Computed values

DFT-r2SCAN gives In$_{3}$As$_{2}$ (P$\bar{3}$m1, #164) a calculated density of 6.163 g/cc, a ⟨d$_{NN}$⟩ of 2.879 Å, a lattice parameter along the a axis of 4.688 Å, a c lattice constant of 6.998 Å and an average distance from the As site to its 7 nearest neighbors of 2.981 Å.

DFT-r2SCAN gives Ag$_{2}$KCl$_{3}$ (Immm, #71) a calculated density of 3.938 g/cc, a ⟨d$_{NN}$⟩ of 2.731 Å, a lattice parameter along the a axis of 3.997 Å, a lattice parameter b of 5.482 Å, a c lattice constant of 13.90 Å and an average distance from the K site to its 8 nearest neighbors of 3.322 Å.

DFT-r2SCAN predicts that Au$_{5}$Pt (Cmmm, #65) has a calculated density of 19.08 g/cc, a ⟨d$_{NN}$⟩ of 2.852 Å, a lattice parameter along the a axis of 4.172 Å, a lattice parameter b of 12.05 Å, a c lattice constant of 4.085 Å and an average distance from the Pt site to its 12 nearest neighbors of 2.885 Å.

DFT-r2SCAN predicts that TiTaMnNi (F-43m) (-1% biaxial strain in the (001) plane) has a calculated density of 10.47 g/cc, a ⟨d$_{NN}$⟩ of 2.603 Å, a shortest Ti nearest-neighbour distance of 2.603 Å, a longest Ti bond length in the first coordination shell of 2.603 Å and an out-of-plane strain ε$_{⊥}$ for the (001) orientation of 1.240 %.

DFT-r2SCAN predicts that Al$_{4}$Ga$_{3}$P$_{7}$ (I$\bar{4}$m2, #119) has a calculated density of 3.099 g/cc, a ⟨d$_{NN}$⟩ of 2.367 Å, a lattice parameter along the a axis of 3.868 Å, a c lattice constant of 38.25 Å and an average distance from the P site to its 4 nearest neighbors of 2.368 Å.

DFT-r2SCAN predicts that Sc4Se3S (Pm-3m) has a calculated density of 4.724 g/cc, a ⟨d$_{NN}$⟩ of 2.702 Å, a lattice parameter along the a axis of 5.403 Å and an average distance from the Sc site to its 6 nearest neighbors of 2.702 Å.

r2SCAN+D3(BJ) predicts that Po$_{3}$TeCl$_{4}$ (Cm, #8) has a calculated density of 6.014 g/cc, a ⟨d$_{NN}$⟩ of 2.696 Å, a lattice parameter along the a axis of 13.79 Å, a lattice parameter b of 4.198 Å, a c lattice constant of 10.52 Å and a β (conventional cell) of 125.7 deg.

DFT-r2SCAN predicts that Fe4Ga3 (I4/mmm) has a calculated density of 7.943 g/cc, a ⟨d$_{NN}$⟩ of 2.526 Å, a lattice parameter along the a axis of 3.097 Å, a c lattice constant of 18.86 Å and an average distance from the Ga site to its 14 nearest neighbors of 2.765 Å.

DFT-PBEsol gives Zn$_{2}$PtRhTi$_{2}$ (P$\bar{6}$m2, #187) a calculated density of 10.15 g/cc, a ⟨d$_{NN}$⟩ of 2.534 Å, a lattice parameter along the a axis of 4.356 Å, a c lattice constant of 5.220 Å and an average distance from the Zn site to its 11 nearest neighbors of 2.706 Å.

r2SCAN+D3(BJ) predicts that Bi$_{2}$Te$_{3}$ (R3m, #160) has a calculated density of 7.521 g/cc, a ⟨d$_{NN}$⟩ of 3.096 Å, a lattice parameter along the a axis of 4.372 Å, a c lattice constant of 32.04 Å and a shortest interatomic distance involving Bi of 3.051 Å. Experiment gives Bi2Te3 (R-3m) a density of 7.5 g/cm³ (solid at its melting point).

DFT-r2SCAN gives rock-salt GaN (Fm-3m) a calculated density of 7.376 g/cc, a ⟨d$_{NN}$⟩ of 2.112 Å, a lattice parameter along the a axis of 4.225 Å and a shortest interatomic distance involving Ga of 2.112 Å. Measurements on GaN (hexagonal, P63mc) find a density of 6.07 g/cm³.

DFT-PBEsol gives Sc$_{3}$LaN$_{4}$ (P4/mmm, #123) a calculated density of 5.220 g/cc, a ⟨d$_{NN}$⟩ of 2.203 Å, a lattice parameter along the a axis of 3.331 Å, a c lattice constant of 9.456 Å and an average distance from the La site to its 6 nearest neighbors of 2.425 Å.